DFT results

Zn<sub>3</sub>MgSe<sub>4</sub> in P-43m, cubic, arsenic substituting for selenium (As<sub>Se</sub>), an ordered alloy / DD-RSH-CAM (remark: a lower state may be missing; a charge may not be stable; a further charge may be stable; this method missed its lab check) / highest stable charge q 5 e
luzonite-type AlGa<sub>3</sub>As<sub>4</sub>, silver interstitial (Ag<sub>i</sub>), an ordered alloy / hybrid DFT (HSE06) (remark: a lower state may be missing; this method missed its lab check) / highest stable charge q 1 e
Al<sub>7</sub>GaN<sub>8</sub> in Cm, monoclinic, platinum substituting for gallium (Pt<sub>Ga</sub>), an ordered alloy / r2SCAN with HSE06 band edges (remark: a charge may not be stable) / highest stable charge q 3 e
AlGa<sub>7</sub>As<sub>8</sub> in F-43m, cubic, phosphorus substituting for gallium (P<sub>Ga</sub>), an ordered alloy, on the 4a site with 4 As neighbours at a mean 2.46 Å / DD-RSH-CAM / highest stable charge q 2 e / lowest charge state that is stable 0.00 e
rhombohedral AlLaO<sub>3</sub> in R-3c, rhombohedral, nitrogen interstitial (N<sub>i</sub>) / r2SCAN with HSE06 band edges (remark: a lower state may be missing; a further charge may be stable) / highest stable charge q 3 e
BiSbTe<sub>3</sub> in P2/m, monoclinic, titanium substituting for bismuth (Ti<sub>Bi</sub>), an ordered alloy / hybrid DFT (HSE06) (remark: a charge may not be stable; this method missed its lab check) / highest stable charge q 1 e / lowest charge state that is stable -1 e
cadmoselite (CdSe), iridium substituting for cadmium (Ir<sub>Cd</sub>) / hybrid DFT (HSE06) (remark: a charge may not be stable) / highest stable charge q 2 e
AlInP<sub>2</sub> in P-4m2, tetragonal, copper substituting for indium (Cu<sub>In</sub>) / hybrid DFT (HSE06) (remark: a further charge may be stable; this method missed its lab check) / highest stable charge q 0.00 e / lowest charge state that is stable -2 e
Al<sub>2</sub>MgO<sub>4</sub> spinel in Fd-3m, cubic, cadmium substituting for magnesium (Cd<sub>Mg</sub>) / DD-RSH-CAM / highest stable charge q 1 e / lowest charge state that is stable -1 e
cubic BAs in F-43m, cubic, potassium substituting for boron (K<sub>B</sub>) / hybrid DFT (HSE06) / highest stable charge q 1 e / lowest charge state that is stable -2 e
Al<sub>3</sub>GaP<sub>4</sub> in P-43m, cubic, tantalum substituting for gallium (Ta<sub>Ga</sub>), an ordered alloy / hybrid DFT (HSE06) / highest stable charge q 2 e / lowest charge state that is stable 0.00 e
α-As<sub>2</sub>Te<sub>3</sub> in C2/m, monoclinic, silver interstitial (Ag<sub>i</sub>) / hybrid DFT (HSE06) (remark: a lower state may be missing; a further charge may be stable; this method missed its lab check) / highest stable charge q 1 e / lowest charge state that is stable 0.00 e